Calculated properties

When CaClO2Sb in Cmcm is calculated with r2SCAN, the electrons per atom (filled shells, Sb 5s) is 1.5, the band centre from the valence band top (filled shells, Sb 5s) is -6.31 eV, the electrons per atom (filled shells, Sb 5p) is 1.6, the band centre from the valence band top (filled shells, Sb 5p) is -3.71 eV, the electrons per atom (filled shells, O 2p) is 5.1 and the band centre from the valence band top (filled shells, O 2p) is -3.24 eV.
We ran r2SCAN on Mg3Rh4Al in P4/mmm and found that its electrons per atom (filled shells, Rh 4d) is 8.8, its band centre from the Fermi level (filled shells, Rh 4d) is -2.00 eV, its electrons per atom (filled shells, Al 3p) is 2.1 and its band centre from the Fermi level (filled shells, Al 3p) is -3.65 eV.
We ran r2SCAN+U on SrCeTi2O6 in I-42m and found that its electrons per atom (filled shells, Ce 5d) is 1.1, its band centre from the Fermi level (filled shells, Ce 5d) is -6.18 eV, its electrons per atom (filled shells, Ce 4f) is 1.2, its band centre from the Fermi level (filled shells, Ce 4f) is -1.99 eV, its electrons per atom (filled shells, Ti 3d) is 2.1 and its band centre from the Fermi level (filled shells, Ti 3d) is -5.44 eV.
When In6PdRh5 in Cmmm is calculated with r2SCAN, the electrons per atom (filled shells, Rh 4d) is 8.5, the band centre from the Fermi level (filled shells, Rh 4d) is -2.50 eV, the electrons per atom (filled shells, Pd 4d) is 9.4, the band centre from the Fermi level (filled shells, Pd 4d) is -3.58 eV, the electrons per atom (filled shells, In 5s) is 0.9 and the band centre from the Fermi level (filled shells, In 5s) is -7.02 eV.